At the r²SCAN+rVV10 level, Cs3Nb2Br9 (P63/mmc) shows a Pugh ratio (K/G) of 1.74, a longitudinal wave velocity of 2.48 km/s, a transverse sound velocity of 1.41 km/s, a mean sound speed of 1.57 km/s, a T_Debye of 145 K and a lower limit of lattice thermal conductivity of 0.29 W m-1 K-1.
At the DFT (r2SCAN) level, orthorhombic YCoB4 (Pbam) (remark: metallic, and in good metals electrons carry most of the heat) shows a Pugh ratio (K/G) of 1.13, a longitudinal wave velocity of 8.89 km/s, a transverse sound velocity of 5.66 km/s, a mean sound speed of 6.22 km/s, a T_Debye of 875 K and a lower limit of lattice thermal conductivity of 2.5 W m-1 K-1.
At the DFT (r2SCAN) level, monoclinic Li2Sn(OH)6·2H2O (P2_1/c) shows a Pugh ratio (K/G) of 1.89, a longitudinal wave velocity of 4.84 km/s, a transverse sound velocity of 2.69 km/s, a mean sound speed of 3.00 km/s, a T_Debye of 443 K and a lower limit of lattice thermal conductivity of 1.4 W m-1 K-1.
According to DFT (r2SCAN), orthorhombic VCoRuRh (Pmmm) (remark: metallic, and in good metals electrons carry most of the heat) has a Pugh ratio (K/G) of 1.95, a longitudinal wave velocity of 6.41 km/s, a transverse sound velocity of 3.54 km/s, a mean sound speed of 3.94 km/s, a T_Debye of 503 K and a lower limit of lattice thermal conductivity of 1.4 W m-1 K-1.
According to r²SCAN+rVV10, hexagonal K6MnSe4 (P6_3mc) has a Pugh ratio (K/G) of 2.10, a longitudinal wave velocity of 3.59 km/s, a transverse sound velocity of 1.94 km/s, a mean sound speed of 2.16 km/s, a T_Debye of 202 K and a lower limit of lattice thermal conductivity of 0.41 W m-1 K-1.
At the r²SCAN+rVV10 level, Sr5SnTe6 (C2/m) shows a Pugh ratio (K/G) of 1.65, a longitudinal wave velocity of 3.69 km/s, a transverse sound velocity of 2.14 km/s, a mean sound speed of 2.37 km/s, a T_Debye of 213 K and a lower limit of lattice thermal conductivity of 0.40 W m-1 K-1.
At the DFT (r2SCAN) level, NiRu2Ga3 (P4/mmm) (remark: metallic, and in good metals electrons carry most of the heat) shows a Pugh ratio (K/G) of 2.17, a longitudinal wave velocity of 5.76 km/s, a transverse sound velocity of 3.08 km/s, a mean sound speed of 3.44 km/s, a T_Debye of 435 K and a lower limit of lattice thermal conductivity of 1.2 W m-1 K-1.
At the DFT (r2SCAN) level, orthorhombic Ba2LaInO5 (Cmc2_1) shows a Pugh ratio (K/G) of 2.36, a longitudinal wave velocity of 4.50 km/s, a transverse sound velocity of 2.34 km/s, a mean sound speed of 2.62 km/s, a T_Debye of 300 K and a lower limit of lattice thermal conductivity of 0.76 W m-1 K-1.
At the DFT (r2SCAN) level, Mn2Pd8In (C2/m) (remark: metallic, and in good metals electrons carry most of the heat) shows a Pugh ratio (K/G) of 2.85, a longitudinal wave velocity of 4.67 km/s, a transverse sound velocity of 2.28 km/s, a mean sound speed of 2.56 km/s, a T_Debye of 307 K and a lower limit of lattice thermal conductivity of 0.83 W m-1 K-1.
At the r²SCAN+rVV10 level, monoclinic Se2S (C2) shows a Pugh ratio (K/G) of 1.89, a longitudinal wave velocity of 2.84 km/s, a transverse sound velocity of 1.58 km/s, a mean sound speed of 1.76 km/s, a T_Debye of 177 K and a lower limit of lattice thermal conductivity of 0.38 W m-1 K-1.
At the DFT (r2SCAN) level, Zr2Ni2Au (P4/mbm) (remark: metallic, and in good metals electrons carry most of the heat) shows a Pugh ratio (K/G) of 2.43, a longitudinal wave velocity of 4.96 km/s, a transverse sound velocity of 2.56 km/s, a mean sound speed of 2.87 km/s, a T_Debye of 337 K and a lower limit of lattice thermal conductivity of 0.87 W m-1 K-1.
At the r²SCAN+U level, monoclinic Sr2TaMoO6 (P2_1/c) shows a Pugh ratio (K/G) of 2.05, a longitudinal wave velocity of 6.39 km/s, a transverse sound velocity of 3.47 km/s, a mean sound speed of 3.87 km/s, a T_Debye of 489 K and a lower limit of lattice thermal conductivity of 1.3 W m-1 K-1.
At the DFT (r2SCAN) level, tetragonal Pt5GaSi (P4/mmm) (remark: metallic, and in good metals electrons carry most of the heat) shows a Pugh ratio (K/G) of 2.81, a longitudinal wave velocity of 4.52 km/s, a transverse sound velocity of 2.22 km/s, a mean sound speed of 2.50 km/s, a T_Debye of 300 K and a lower limit of lattice thermal conductivity of 0.81 W m-1 K-1.
At the r²SCAN+U level, triclinic Zn3V4(PO4)6 (P-1) shows a Pugh ratio (K/G) of 2.15, a longitudinal wave velocity of 7.52 km/s, a transverse sound velocity of 4.03 km/s, a mean sound speed of 4.50 km/s, a T_Debye of 602 K and a lower limit of lattice thermal conductivity of 1.8 W m-1 K-1.
According to DFT (r2SCAN), monoclinic Hf5TiC5 (C2/m) (remark: metallic, and in good metals electrons carry most of the heat) has a Pugh ratio (K/G) of 1.39, a longitudinal wave velocity of 6.09 km/s, a transverse sound velocity of 3.69 km/s, a mean sound speed of 4.08 km/s, a T_Debye of 514 K and a lower limit of lattice thermal conductivity of 1.3 W m-1 K-1.
At the DFT (r2SCAN) level, monoclinic LiYP4O12 (C2/c) shows a Pugh ratio (K/G) of 1.60, a longitudinal wave velocity of 5.97 km/s, a transverse sound velocity of 3.48 km/s, a mean sound speed of 3.86 km/s, a T_Debye of 498 K and a lower limit of lattice thermal conductivity of 1.4 W m-1 K-1.